Simulation summary

Task: estimate the PBEsol result for chalcopyrite cadmium silicon diphosphide.
Answer: lowest optical-branch frequency at the BZ center (negative for an imaginary mode) 63.94 cm⁻¹

Task: estimate the r2SCAN result for AlMgSi in P4/nmm.
Answer: lowest optical-branch frequency at the BZ center (negative for an imaginary mode) 136.5 cm⁻¹

Task: estimate the PBEsol result for t-zirconium(IV) oxide ((001) biaxial strain, ε = -1.2%).
Answer: lowest optical-branch frequency at the BZ center (negative for an imaginary mode) 140.2 cm⁻¹

Task: estimate the PET-OMat-S (machine-learned potential) result for Cd2Fe3Mn3 in P-6m2.
Answer: lowest optical-branch frequency at the BZ center (negative for an imaginary mode) 74.35 cm⁻¹

Task: estimate the PBEsol result for ReAuO4 in I41/a.
Answer: lowest optical-branch frequency at the BZ center (negative for an imaginary mode) 28.92 cm⁻¹

Task: estimate the PET-OMat-S (machine-learned potential) result for Ca2AgAuP2 in P-6m2.
Answer: lowest optical-branch frequency at the BZ center (negative for an imaginary mode) 61.36 cm⁻¹

Q: What does PBE give for SnZnCu2O4 in I-4?
A: The lowest optical-branch frequency at the BZ center (negative for an imaginary mode) is -55.50 cm⁻¹.

Q: What does MACE-MPA-0 (machine-learned potential) give for Ni6Pd3Fe2Mn in Pm?
A: The lowest optical-branch frequency at the BZ center (negative for an imaginary mode) is 87.50 cm⁻¹.

Q: What does r2SCAN give for Ga3P2As in P3m1?
A: The lowest optical-branch frequency at the BZ center (negative for an imaginary mode) is 66.75 cm⁻¹.

Task: estimate the PET-OMat-S (machine-learned potential) result for V2GeSi3 in C2.
Answer: lowest optical-branch frequency at the BZ center (negative for an imaginary mode) 160.1 cm⁻¹

Task: estimate the AM05 result for zinc blende indium monoarsenide in F-43m (under biaxial strain of +3% in the (110) plane, other dimensions fixed).
Answer: lowest optical-branch frequency at the BZ center (negative for an imaginary mode) 193.4 cm⁻¹

Task: estimate the SevenNet-0 (machine-learned potential) result for NbZr2TiO8 in I-4.
Answer: lowest optical-branch frequency at the BZ center (negative for an imaginary mode) 18.94 cm⁻¹

Task: estimate the PBEsol result for L12 InAg3 (under biaxial strain of +1.5% in the (110) plane, other dimensions fixed).
Answer: lowest optical-branch frequency at the BZ center (negative for an imaginary mode) 87.90 cm⁻¹

Task: estimate the vdW-DF-C09 result for 1T-SnSe2 in P-3m1.
Answer: lowest optical-branch frequency at the BZ center (negative for an imaginary mode) 128.9 cm⁻¹

Q: What does PBEsol give for Mo6RuNi in Pm-3?
A: The lowest optical-branch frequency at the BZ center (negative for an imaginary mode) is 86.71 cm⁻¹.

Task: estimate the PBE result for tin monocarbide in R3m.
Answer: lowest optical-branch frequency at the BZ center (negative for an imaginary mode) 64.73 cm⁻¹